DFT results

Q: What does r²SCAN+rVV10 give for the reaction Zn-O + CH3OH → Zn-OCH3 + H-O of one molecule with one Zn-O bond in Zn₂SiO₄ in the amorphous state (at one 1.94 Å Zn–O bond chosen for a low-energy transition state, attacked Zn bonded to 4 O, leaving O bonded to 1 Si and 2 Zn at 91° and 164° to that bond, in the product) (remark: a learned potential made the glass; other bonds change too; the attacked bond doesn't fully break)?
A: The Zn–O distance (attacked atom to leaving atom) is 2.20 angstrom, the Zn(attacked)–O(molecule) distance is 2.13 angstrom, the O(molecule)–H(transferred) distance is 1.67 angstrom and the interatomic distance between the departing O and the migrating H is 1.01 angstrom.